DFT results

According to PET-OMat-S+D3(BJ) (machine-learned potential), Ba3PtO4 in I4/mmm (-1% biaxial strain in the (001) plane) (remark: without LO-TO splitting) has a top zone-centre optical mode of 638 cm⁻¹.
At the DFT-PBEsol level, VWRuC in P-6m2 (remark: without LO-TO splitting) shows a top zone-centre optical mode of 718 cm⁻¹.
According to MACE-MPA-0 (machine-learned potential), the W-Nb compound W<sub>5</sub>Nb<sub>4</sub> in C2/m (remark: without LO-TO splitting) has a top zone-centre optical mode of 245 cm⁻¹.
According to DFT-PBEsol, Be3ZnSe4 in P-43m (remark: without LO-TO splitting) has a top zone-centre optical mode of 554 cm⁻¹.
According to MACE-MPA-0 (machine-learned potential), Zr2As in P4/nmm (remark: without LO-TO splitting) has a top zone-centre optical mode of 268 cm⁻¹.
At the DFT (r2SCAN) level, hcp nickel (under +4.5% shear between [1-100] and [11-20]) (remark: without LO-TO splitting) shows a top zone-centre optical mode of 289 cm⁻¹.
According to r²SCAN+D3(BJ), sulfur hexafluoride in Im-3m (at a pressure of 8 GPa) (remark: without LO-TO splitting) has a top zone-centre optical mode of 907 cm⁻¹.
At the N12 level, Hg4 Mg1 S1 Te4 in I-4m2 ((001) biaxial strain, ε<sub>∥</sub> = +1.5%, ε<sub>⊥</sub> = 0) (remark: without LO-TO splitting) shows a top zone-centre optical mode of 255 cm⁻¹.
According to DFT-PBEsol, the V-Pd compound VPd in P4/mmm (remark: without LO-TO splitting) has a top zone-centre optical mode of 240 cm⁻¹.
According to DFT-PBEsol, S1 Se2 Sr3 in P-3m1 (+0.5% [1-100] uniaxial strain) (remark: without LO-TO splitting) has a top zone-centre optical mode of 230 cm⁻¹.
At the DFT (r2SCAN) level, the Ta-W-Mo compound TaW<sub>2</sub>Mo in Immm (remark: without LO-TO splitting) shows a top zone-centre optical mode of 254 cm⁻¹.
At the PET-OMat-S (machine-learned potential) level, C1 Hf1 N2 Nb2 in Immm (remark: without LO-TO splitting) shows a top zone-centre optical mode of 668 cm⁻¹.
According to DFT (LDA), Al3 B1 N4 in P-43m (remark: without LO-TO splitting) has a top zone-centre optical mode of 774 cm⁻¹.
According to DFT (r2SCAN), the magnesium cadmium zinc selenide MgCd<sub>3</sub>Zn<sub>2</sub>Se<sub>6</sub> in P3m1 (remark: without LO-TO splitting) has a top zone-centre optical mode of 311 cm⁻¹.
At the hybrid DFT (HSE06) level, cubic Heusler Mn<sub>3</sub>Ga (remark: not the ground state; doubtful; without LO-TO splitting) shows a top zone-centre optical mode of 225 cm⁻¹.
At the HSE12 level, YSc2InN in P4/mmm (+1.5% uniaxial strain along [110], other dimensions held) (remark: without LO-TO splitting) shows a top zone-centre optical mode of 479 cm⁻¹.